DFT results

crystal	symmetry	system	theory	electron affinity [eV]	experiment
ZrO2	P42/nmc	(100) surface, 9.1 Å film	DFT-PBE	2.19	ZrO2 (phase not stated): electron affinity 2.07 eV
ordered MgS0.6Se0.4(11-20) slab	R3m	4.1 Å thick film	PBE+D3(BJ)	3.02	-
CsICl2	R-3m	(11-20) surface, 15.0 Å film	DFT-PBEsol	3.60	-
ordered In0.25Ga0.75P(010) slab	Cm	7.8 Å thick film	DFT-PBEsol	4.16	-
BiSbTe3	Cm	sheet, 1 layer	PBEsol+D3	4.13	-
HfNF(110) slab	F-43m	12.7 Å thick film	AM05	1.46	-
W2SeTe3	C2/m	sheet, 2 layers	HSE06@PBE	3.17	-
niobium(V) oxide(010) slab	Pmmn	12.9 Å thick film	DFT-PBE	4.74	Nb2O5 (phase not stated): electron affinity 4.25 eV